First-principles data

Y2ScHf3Ir6 in Immm / r2SCAN / mean separation ⟨d⟩ between yttrium and its 14 closest neighbors 3.076 Å